Computed values

compound & space group & case & functional & remark & formation energy [eV] \\
\hline
Ti3Pt2NiSi3 & Imm2 & neutral Si vacancy (next to 2 Ni, 2 Pt and 6 Ti), 36-atom cell, from the pure elements & HSE06 hybrid DFT & doubtful: it includes the strain energy of another functional's geometry & 4.97 \\
Mn3CrS6 & R-3 & neutral F at an interstitial site (F_i), 30 atoms per supercell, pure elements as reference & OFR2 & doubtful: it includes the strain energy of another functional's geometry & 0.04 \\